First-principles data

When RhNi3Cu4 (I4/mmm) (at 20 GPa) is calculated with r2SCAN+rVV10, the density of states within about 0.2 eV of the Fermi level is 1.102 states/eV per atom, the spin polarisation near the Fermi level is -66.12 % and the largest spin moment on one atom is 0.605 μB.
When C10H7N3 (P-1) is calculated with r2SCAN+D3(BJ), the lattice constant a is 6.616 Å, the lattice constant b is 6.854 Å, the lattice constant c is 9.374 Å, the density is 1.397 g/cm³, the mean distance to the nearest neighbour is 1.149 Å and the shortest distance from H to its first shell of neighbours is 1.013 Å.
When anticotunnite dimagnesium silicide (under 4 GPa pressure) is calculated with DFT (PBEsol), the density of states within about 0.4 eV of the Fermi level is 0.218 states/eV per atom.
We ran HSE06+D3(BJ) on monoclinic palladium diselenide and found that its calculated smallest direct gap is 0.641 eV, its shear modulus (Hill average) is 40.10 GPa, its Young's modulus (Hill average) is 100.4 GPa, its energy relative to the octahedral (1T) structure is -58.48 meV/atom, its Poisson's ratio (Hill average) is 0.253 and its longitudinal speed of sound in a polycrystal is 4.027 km/s.